Computed values

Within PBEsol, HfMn₅O₆ (space group P-6, No. 174) (remark: not the ground state) is found to have a volumetric mass density of 7.000 g/cc, a mean NN distance of 2.037 Å, a cell parameter a of 5.111 Å, a cell length c of 5.760 Å and a mean first-shell distance ⟨R⟩ for the Mn site of 2.106 Å.
AgCu₂Al (space group P3m1, No. 156) was studied in LDA (VWN), where its calculated band gap equals 0.00 eV.